Q: What does r2SCAN+rVV10 give for the ligand transfer O* + SF4 → O-SF3* + F*, which hands F to a top Si atom (originally bonded to 4 O) on a-SiO2 carrying 1.4 free OH nm⁻² (1.45 nm² surface cell) (remark: not checked against measurements; one patch of a glass that a learned potential made; other bonds change too; the site is in a strained three-membered ring; the surface is metastable, as it has a lower form)?
A: The activation energy of the reverse reaction is 1.80 eV.

Task: estimate the HSE06-D3(BJ)//r2SCAN+rVV10 result for the etch step (*Si)SiCl3 + HF(g) + H2O(g) → *SiH + H2O(g) + SiCl3F(g) (HF breaking the last Si-Si back bond, with H2O as the proton's relay) on Si(111) covered by 1 ML H (one per top Si atom) (1.15 nm² surface cell) (remark: r2SCAN+rVV10 missed its lab check on barriers; a higher saddle may lie on the way; the saddle covers only a later part of the step; the saddle covers only part of the step).
Answer: barrier for the reverse step, starting from the adsorbed products 2.44 eV

Task: estimate the RPBE result for a near-interface Si dangling bond with three O back-bonds at SiO2/Si-strained Si0.75Ge0.25(110) (4.3 Å into the amorphous SiO2 from interface 2, total charge 0, reaction: Si• + NH3 → Si-NH2 + H) (remark: one path at one site in one model; the bonds that change differ from those named; an end point may not be fully relaxed; the products have a lower arrangement; not checked against measurements).
Answer: reverse reaction barrier 0.15 eV

Q: What does rev-vdW-DF2//r2SCAN+rVV10 give for the ligand transfer F* + BCl3 → Cl* + BFCl2, which hands Cl to a top Hf atom (originally bonded to 5 F and 3 O; already with 2 Cl in place of as many F; already 2.8 Å from its original site) on fluorinated monoclinic HfO2(-111) surface at a F coverage of 18.3 nm⁻² (1.31 nm² surface cell) (remark: r2SCAN+rVV10 missed its lab check on barriers; a higher saddle may lie on the way; other bonds change too; the saddle covers only part of the step; the starting surface has a lower form; the surface is metastable, as it has a lower form)?
A: The barrier for the reverse step, starting from the adsorbed products is 0.70 eV.